Calculated properties

Task: estimate the PBEsol on rescaled r²SCAN geometries result for decohesion at a (111) layer of beryllium atoms substituting for iridium in Ir (space group Fm-3m, #225) (3.91 Be atoms/nm² (1 per 4 primitive surface cells), charge-neutral supercell, cleaved between atomic layers 2.22 Å apart) (remark: the same calculation in r2SCAN missed its lab check).
Answer: relaxed ΔW_sep per Be atom (bulk-to-surface E_seg, negative if embrittling) 0.15 eV and relative change in relaxed W_sep vs. the pure crystal 1.8 %